Simulation summary

Br₆Li₂MnPb (space group R3) by r²SCAN+U+rVV10 → electron density of states mass 2.5 m_e, effective density of conduction states at 300 K 9.6e+19 per cm³, distance to the next conduction band of its spin 0.08 eV, hole mass 2.0 m_e, hole density of states mass 2.4 m_e, effective density of valence states at 300 K 9.1e+19 per cm³